DFT results

transition-state theory on PBEsol with r2SCAN+rVV10's prefactor gives a lone Ag adatom at a step of Cu(100) whose edge runs along a close-packed row (remark: the same calculation in r2SCAN+rVV10 missed its lab check on barriers) a rate constant k(25 °C) per path for terrace hops of 48000 s⁻¹, a rate constant k(100 °C) per path for terrace hops of 1.7e+06 s⁻¹, a rate constant k(250 °C) per path for terrace hops of 9.7e+07 s⁻¹ and a rate constant k(400 °C) per path for terrace hops of 9.1e+08 s⁻¹.
r²SCAN gives oxygen vacancy with incorporated fluorine near the interface of amorphous SiO2 on amorphous InGaZnO4, model 2 (depth in a-SiO2 = 0.4 Å, relative to interface 1) (remark: one site in one model; includes a wider rearrangement of the stack; not checked against measurements) an Eb (positive if bound) vs. interstitial F 5.4 Å into amorphous SiO2, EF at the valence band maximum of amorphous InGaZnO4 of 4.40 eV, a binding energy (positive if bound) relative to interstitial F 5.4 Å into the amorphous SiO2, Fermi level at mid-gap of amorphous InGaZnO4 of 5.13 eV and a F binding energy relative to interstitial F 5.4 Å into a-SiO2, positive if bound, EF at the CBM of a-InGaZnO4 of 4.03 eV.
r²SCAN gives fcc Al Σ3(111)[1-10] symmetrical tilt grain boundary with Cu solute (best interstitial site found, one segregated atom per 0.83 nm² of boundary plane) (remark: this method missed its lab check) a segregation energy ΔE_seg from a bulk Al substitutional site (negative if bound) of 1.65 eV.
r2SCAN+rVV10 gives the band of the scissor of NH2 bonded to Si (2 modes per cell) on a-Si2N2O surface (1.7 NH2 nm⁻², 3.4 OH nm⁻², 3.4 NH nm⁻²) (cell area 1.2 nm²) (remark: such values missed their lab check in r2SCAN+rVV10; one small patch, and a learned potential made the glass) an intensity-weighted harmonic frequency ΣI_iω_i/ΣI_i of 1579 cm⁻¹ and a harmonic frequency with H replaced by D of 1185 cm⁻¹.
r²SCAN predicts that interstitial H at the coincidence interface of B20 CoSi(001) with Ta-terminated WC-type TaN(0001) (areal solute density 1/1.54 nm⁻², commensurate 8:21 surface cells, θ = 0°, ε(TaN) = -0.5%, -1.5%) (remark: this method missed its lab check; an idealized interface, with no sites tried inside the TaN; the host has moments that may be an artifact; the interface was relaxed in a higher electronic state; the conductor would break within itself first) has a change in Griffith work of interfacial separation per solute atom (Rice-Wang, negative if embrittling), solute on the TaN fracture surface of -1.45 eV and a ΔW_sep/A, solute on the TaN fracture surface of -0.15 J m-2.
r2SCAN ΔSCF gives an O atom (bonded to 2 Si at 1.59 to 1.61 Å with an angle of 144°; 4.7 Å into the amorphous SiO2 from the electrode's outer plane) in a stack of amorphous SiO2 capacitor with TaN(001) electrodes and 4.0 excess O atoms per nm² (remark: atoms' shifts narrowly missed their lab check; one small model of the interface; the shift's zero is unsure by a few tenths of an eV) an O 1s XPS chemical shift referenced to the average binding energy of amorphous SiO2 sites 3 to 5.5 Å from the metal of -0.12 eV.
CCSD(T)//ωB97X-D3(BJ) predicts that the gas-phase dissociative electron attachment e⁻ + SnHMe → SnMe + H⁻ (remark: not checked against measurements) has a thermochemical onset at 0 K of 1.88 eV.
GGA-PBEsol predicts that P_{i} in copper dialuminide (I4/mcm, no. 140) (remark: not checked against measurements) has a formation energy above that of the most favorable P site, at the Cu-rich extreme where the formation energy of a native defect falls to zero of 1.05 eV, a formation energy above that of the most favorable P site, at the Al-rich extreme where the formation energy of a native defect falls to zero of 0.98 eV and a formation energy above that of the most favorable P site, for chemical potentials at the middle of their allowed range of 0.82 eV.
rev-vdW-DF2//r2SCAN+rVV10 gives the etch step (*O)3Si(OH) + HCl(g) → (*O)2SiCl(OH) + *OH (HCl breaking the Si-O back bond) on OH-covered amorphous SiO2 (4.1 nm⁻²) (four-coordinate silicon site, initial bond distances to oxygen 1.59, 1.61, 1.64 and 1.65 Å, 1.45 nm² cell) (remark: r2SCAN+rVV10 missed its lab check on barriers; one patch of a glass that a learned potential made; one site of one small amorphous model; the surface is metastable, as it has a lower form) an activation barrier relative to the adsorbed state of 1.24 eV, an energy of the TS referenced to the separated reactants of 0.77 eV and a reverse barrier of 0.20 eV.
transition-state theory on r2SCAN+rVV10 predicts that the reaction Si-CH3 + HF → Si-F + CH4 of one molecule with one Si-CH3 bond in Si30C10O55H30 supercell representing OSG (SiCOH) with 1 terminal methyl per 3 Si (one bond chosen as representative, 1.83 Å long, coordination 3 O + 1 C at the attacked Si and 3 H + 1 Si at the leaving C, angles to the bond at that C 110°, 111°, 112°) (remark: not checked against measurements; the glass is a bond-switching model; may be several orders of magnitude too high; no tunnelling or back reaction) has a log10 of the first-order rate constant in s⁻¹ at 25 °C for a molecule adjacent to the bond of -17.6 and a log10 per-bond rate (s⁻¹, equilibrated with 1 bar of gas, 25 °C) of -17.8.
rev-vdW-DF2 gives an ordered monolayer of the thiol C6H6S (R-SH → RS* + ½ H2, R = phenyl) on bare W(110) (4.72 molecules per nm², 2 per cell) (remark: not checked against measurements) a SAM formation energy per molecule vs the unfunctionalized surface and gas-phase precursor (negative if exothermic) of -2.70 eV, a grafting energy per unit area from the vapour onto the ungrafted surface (negative = favourable) of -12.7 eV/nm² and a WF of the uncoated surface of 5.09 eV.
ωB97M-V//ωB97X-D3(BJ) gives the gas-phase dissociative electron attachment e⁻ + CpH → C5H5 (SMILES [C]1=CCC=C1) + H⁻ (parent molecule: cyclopentadiene) (remark: not checked against measurements) a thermochemical onset at 0 K of 4.20 eV.
HSE06 on r2SCAN geometries predicts that an O atom (bonded to 3 Ga at 1.85 to 1.91 Å) in amorphous oxide of In and Ga in the atomic ratio 1:1 (undefected host, quenched structure no. 2) (remark: such values missed their lab check; a learned potential made the glass) has an electric quadrupole coupling constant C_Q of the O-17 nucleus of 6.17 MHz.
HSE gives the P_{Si}–Vac_{Si} pair in zinc-blende Si0.5Ge0.5 (an ordered alloy, charge 0, spin 1/2, about C1 symmetry, nucleus: Si with 4 Ge at 2.40 to 2.41 Å, 2.41 Å from the atom with the most spin) (remark: the ground state is unsure; the isotropic part lacks core polarization) a ²⁹Si principal hyperfine coupling constant (smallest in magnitude) of -11.0 MHz, a ²⁹Si hyperfine parameter A2 (principal values ordered by magnitude) of -13.1 MHz and a largest-magnitude principal component of A(²⁹Si) of -26.5 MHz.
r2SCAN on HSE06 geometries gives Re_{Si} in diamond cubic silicon (charge 0, spin 1/2, about D2d symmetry, nucleus: Si with 4 Si at 2.35 to 2.36 Å, 4.51 Å from the atom with the most spin, mean of 8 alike) (remark: a mean over unlike nuclei or directions) a Voronoi spin population of the atom of 0.001 electrons.
PBE0-D3(BJ) gives gaseous Mg(SiH3)2 a molecular dipole of 0.01 D, a HOMO level of -6.56 eV, a theoretical frontier orbital energy gap of 5.18 eV, a zero-point vibrational energy of 124.1 kJ mol⁻¹, an absolute entropy at 298 K (standard state) of 350 J/(mol K) and an ω of the strongest IR band (harmonic) of 828 cm⁻¹.